Calculated properties

With r²SCAN, we obtain for an InLa<sub>3</sub>Mg<sub>2</sub>(110) slab (P4/mmm) (film 13.8 angstroms in thickness) a mean distance to the nearest neighbour of 3.344 Å, a distance between the film's outermost nuclei of 11.47 Å and a shortest distance between two atoms of 3.273 Å.
Calculations on a (0001)-oriented slab of Cu<sub>2</sub>IrMg<sub>4</sub> (film thickness ~14 Å, plane indexed on the ordered lattice) with optB88-vdW yield a density of states within about 0.2 eV of the Fermi level of 0.529 states/eV per atom.